{"formula": "F₆Na₂Pt", "sg": "P321, No. 150", "xc": "DFT-r2SCAN", "specific heat at constant volume at 298 K [kJ/(kg K)]": 0.530}
{"formula": "ordered Ba₀.₂₅Sr₀.₇₅O", "sg": "Cmmm, No. 65", "xc": "DFT-r2SCAN", "specific heat at constant volume at 298 K [kJ/(kg K)]": 0.391}
{"formula": "Ca₂Ge₇O₁₆", "sg": "P4̄b2, No. 117", "xc": "DFT-r2SCAN", "specific heat at constant volume at 298 K [kJ/(kg K)]": 0.522}
{"formula": "CaKO₄V", "sg": "Cmcm, No. 63", "xc": "DFT-r2SCAN", "specific heat at constant volume at 298 K [kJ/(kg K)]": 0.699}
{"formula": "LaO₆PdSb", "sg": "P312, No. 149", "xc": "DFT-r2SCAN", "specific heat at constant volume at 298 K [kJ/(kg K)]": 0.363}
{"formula": "Ag₂HgS₃SiTe", "sg": "Cm, No. 8", "xc": "r²SCAN+rVV10", "specific heat at constant volume at 298 K [kJ/(kg K)]": 0.273}
{"formula": "ScInTe3", "sg": "Cmc21", "xc": "r²SCAN+rVV10", "specific heat at constant volume at 298 K [kJ/(kg K)]": 0.222}
{"formula": "Ag₂CdS₃SeSn", "sg": "Cm, No. 8", "xc": "r²SCAN+rVV10", "specific heat at constant volume at 298 K [kJ/(kg K)]": 0.300}
{"formula": "InSe₃Y", "sg": "R3m, No. 160", "xc": "r²SCAN+rVV10", "specific heat at constant volume at 298 K [kJ/(kg K)]": 0.271}
{"formula": "Sr3Ga3SbSi2O14", "sg": "P321", "xc": "DFT-r2SCAN", "specific heat at constant volume at 298 K [kJ/(kg K)]": 0.474}
{"formula": "RuSeTe", "sg": "P2₁3, No. 198", "xc": "DFT-r2SCAN", "specific heat at constant volume at 298 K [kJ/(kg K)]": 0.227}
{"formula": "CsCr(CO3)2", "sg": "R-3", "xc": "r²SCAN+U", "specific heat at constant volume at 298 K [kJ/(kg K)]": 0.506}